Calculated properties

- the aqueous cleavage of the Si-Si bond of SiH2(SiH3)-SiH3 (a cluster model of silicon) by water, 6 further explicit waters, in pure water, direct path with no adduct: PBE0-D3(BJ)/SMD//B3LYP-D4 (remark: this method missed its lab check; the change with temperature is unreliable) decadic logarithm of the Eyring–Polanyi rate per bond in s⁻¹ at 80 °C in neat water -5.4, decadic logarithm of the Eyring–Polanyi rate per bond in s⁻¹ at 160 °C in neat water -3.4
- the aqueous cleavage of the Zn-Te bond of Zn(OH)(H2O)2-TeH (a cluster model of ZnTe) by H3PO4, 3 further explicit waters, etchant at 1 mol/L, a path on which the metal first binds the new group: ωB97M-V/C-PCM//B3LYP-D4 (remark: this method missed its lab check; the change with temperature is unreliable; the metal has fewer neighbors than in many solids, so may react far more easily than its film; the metal may hold too few waters; ωB97M-V's barriers on metals are below measured ones) base-10 logarithm of the per-bond Eyring rate in s⁻¹ at 80 °C and an etchant concentration of 1 mol L⁻¹ 5.2, base-10 logarithm of the per-bond Eyring rate in s⁻¹ at 160 °C and an etchant concentration of 1 mol L⁻¹ 6.6
- the aqueous cleavage of the Ge-Ge bond of Ge(GeH3)(OH)2-GeH3 (a cluster model of germanium) by OH⁻, 1 further explicit water, etchant at 1 mol/L, associative path: ωB97M-V/C-PCM//B3LYP-D4 (remark: this method missed its lab check; the change with temperature is unreliable; with so few waters the barrier may be far off; ωB97M-V's barriers for Ge and SiGe are far above those from measured etch rates) base-10 logarithm of the per-bond Eyring rate in s⁻¹ at 80 °C and an etchant concentration of 1 mol L⁻¹ 6.1
- cleavage of the Si–O bond by H3PO4 in water for the SiF3-OSi(OH)3 cluster model of SiO2, 2 further explicit waters, etchant at 1 mol/L, associative path: ωB97M-V/C-PCM//B3LYP-D4 (remark: this method missed its lab check; the change with temperature is unreliable; a lower path may exist) base-10 logarithm of the per-bond Eyring rate in s⁻¹ at 80 °C and an etchant concentration of 1 mol L⁻¹ 3.4, base-10 logarithm of the per-bond Eyring rate in s⁻¹ at 160 °C and an etchant concentration of 1 mol L⁻¹ 3.0